Computed values

O4ScTa in P21/c was studied in DFT (PBE), where its average of the 7 shortest interatomic distances from the Sc site equals 2.297 Å.